Computed values

orthorhombic La2CuSbS5 (#46)
functional: HISS
mean atomic volume: 21.6 Å3/atom

tetragonal Ta4Pd (#139)
functional: HSE12s
mean atomic volume: 17.4 Å3/atom

WMo3Se7Te (P3m1), at 4.5 GPa
functional: rVV10
mean atomic volume: 20.4 Å3/atom

monoclinic K2AcLaTe4 (#10)
functional: DFT (PBEsol)
mean atomic volume: 38.8 Å3/atom